Simulation summary

1. NiHf6Ge2 (P-62m), -0.5% uniaxial strain along [0001]: r2SCAN+SOC electronic density of states near the Fermi level (within about 0.2 eV) 0.781 states/eV per atom, strain energy 0.155 meV atom⁻¹, uniaxial tensile stress (negative in compression) -0.469 GPa
2. PdAgSrGe2 (I-4m2): TM electronic density of states near the Fermi level (within about 0.2 eV) 0.470 states/eV per atom
3. Sc4AuCu3 (P4/mmm), on the lattice of Sc4AuZn3: BEEF-vdW electronic density of states near the Fermi level (within about 0.2 eV) 0.762 states/eV per atom
4. Pt3Rh (P4/mmm): r2SCAN (remark: doubtful) electronic density of states near the Fermi level (within about 0.2 eV) 1.771 states/eV per atom
5. ZnCu2Ni (Fm-3m): mBEEF electronic density of states near the Fermi level (within about 0.2 eV) 0.417 states/eV per atom, ⟨v_F⟩ 7.646 10⁵ m/s
6. Al2PtCu (Cmmm): HSEsol electronic density of states near the Fermi level (within about 0.2 eV) 0.191 states/eV per atom
7. MoAl (Cmmm), on the lattice of NbAl: rSCAN electronic density of states near the Fermi level (within about 0.2 eV) 0.803 states/eV per atom, ⟨v_F⟩ 5.664 10⁵ m/s
8. Sc3Sb2S (P-3m1): LDA electronic density of states near the Fermi level (within about 0.2 eV) 0.348 states/eV per atom
9. Ca3Al (Pm-3m): vdW-DF3-opt1 (remark: doubtful) electronic density of states near the Fermi level (within about 0.2 eV) 1.452 states/eV per atom
10. ordered Mo0.75W0.25 (Pm-3n), on the lattice of Ta3W: r2SCAN (remark: doubtful) electronic density of states near the Fermi level (within about 0.2 eV) 0.476 states/eV per atom
11. Ga2Fe2S5 (P-3m1), -1.2% uniaxial strain along [11-20]: PBEsol+SOC (remark: not the ground state) electronic density of states near the Fermi level (within about 0.2 eV) 0.780 states/eV per atom, largest single-site spin moment (m_max) 3.240 μ_B, largest orbital moment magnitude on any atom 0.105 μ_B
12. Cu3Ti3SiGe2 (P-62m): r2SCAN+D3(BJ) electronic density of states near the Fermi level (within about 0.2 eV) 0.706 states/eV per atom
13. Sn3S2Te4 (P3m1): vdW-DF3-opt2 electronic density of states near the Fermi level (within about 0.2 eV) 0.569 states/eV per atom
14. Cu4CdCa (F-43m): HISS+SOC electronic density of states near the Fermi level (within about 0.2 eV) 0.411 states/eV per atom
15. Co3YB2 (P6/mmm), at 5 GPa: HSE06 electronic density of states near the Fermi level (within about 0.2 eV) 0.298 states/eV per atom
16. TiWVC3 (P3m1), +1% biaxial strain in the (10-10) plane, other dimensions held: rev-vdW-DF2 electronic density of states near the Fermi level (within about 0.2 eV) 0.494 states/eV per atom